In2Ga4AlP7 (space group Imm2) was studied in PBE+D3(BJ) (remark: doubtful: it includes the strain energy of another functional's geometry), where its E_f equals -0.35 eV per atom.